Computed values

tetragonal N₅Nb₄ [I4/m] | r²SCAN | energy of formation: -1.28 eV per atom
rhombohedral LuN₃W [R3c] | PBEsol | energy of formation: -1.05 eV per atom
trigonal BaO₁₅Sr₄Ta₄ [P3m1] | r²SCAN | energy of formation: -3.35 eV per atom
trigonal OSn₂Ti₆ [P3̄m1] | HSE06 (remark: doubtful: it includes the strain energy of another functional's geometry) | energy of formation: -0.91 eV per atom
rhombohedral NbS₆Sn₂ [R3̄] | LDA (remark: doubtful: it includes the strain energy of another functional's geometry) | energy of formation: -0.66 eV per atom
orthorhombic Nb₂TaW₅ [Cmcm] | MS2 (remark: doubtful: it includes the strain energy of another functional's geometry) | energy of formation: -0.05 eV per atom
monoclinic Pt₆SiY₂ [C2/m] | PBEsol | energy of formation: -1.07 eV per atom
γ-HZr | LDA | energy of formation: -0.60 eV per atom
orthorhombic GaInY₂Zn₈ [Immm] | PET-OMAD-S (machine-learned potential) | energy of formation: -0.31 eV per atom
ZrTiMoPd [F-43m] | SevenNet-0 (machine-learned potential) | energy of formation: -0.39 eV per atom
IrCu [C2/m] | r²SCAN | energy of formation: 0.15 eV per atom
rhombohedral Al₉Co₄Ni₂ [R3] | PBEsol | energy of formation: -0.52 eV per atom
Gd2S3-type Y2O3 [Pnma] | HSE06 | energy of formation: -3.68 eV per atom [measured: Y2O3 (Ia-3): formation enthalpy -3.953 eV/atom (298 K)]
monoclinic Hf₂Ta₃ [C2/m] | r2SCAN+rVV10+SOC (remark: doubtful: it includes the strain energy of another functional's geometry) | energy of formation: 0.12 eV per atom
orthorhombic AuSrZn [Pnma] | r²SCAN | energy of formation: -0.61 eV per atom
orthorhombic AgBa₂O₃ [Immm] | rVV10 (remark: doubtful: it includes the strain energy of another functional's geometry) | energy of formation: -2.09 eV per atom